DFT results

bare α-Al2O3(0001) slab, ordered monolayer of the thiol C12H23F3S (R-SH → RS* + H*, R = 12,12,12-trifluorododecyl, H* on a surface anion), 2-molecule cell, 3.41 molecules/nm² by rev-vdW-DF2 (remark: this kind of calculation missed its lab check; such tilts were far too large) → mean θ_tilt (tail axis to surface normal) 52 °
clean copper (111) surface, ordered monolayer of the alcohol C4H10O (R-OH → RO* + ½ H2, R = butyl), 2-molecule cell, 5.21 molecules/nm² by rev-vdW-DF2 (remark: this kind of calculation missed its lab check; such tilts were far too large) → mean θ_tilt (tail axis to surface normal) 32 °
pristine TiN(100), ordered monolayer of the phosphonic acid C11H25O3P (R-PO(OH)2 → RPO3H* + ½ H2, R = undecyl), 2-molecule cell, 3.2 molecules/nm² by rev-vdW-DF2 (remark: this kind of calculation missed its lab check; such tilts were far too large) → mean θ_tilt (tail axis to surface normal) 56 °
bare Ta(110), ordered monolayer of the carboxylic acid C9H18O2 (R-COOH → RCOO* + ½ H2, R = octyl), 5.21 molecules per nm², 2 per cell by rev-vdW-DF2 (remark: this kind of calculation missed its lab check; such tilts were far too large; a carboxylate has bent over, and binds through its carbon too) → mean θ_tilt (tail axis to surface normal) 29.5 °